With DFT-LDA, we obtain for a 2D sheet of 1T-TaTe2 (P-3m1) (1L) a work function of 4.64 eV. Calculations on CoSnTi4(101) surface (P4/mcc) (t_film = 8.0 Å) with DFT (PBEsol) yield a density of states within about 0.2 eV of the Fermi level of 1.327 states/eV per atom.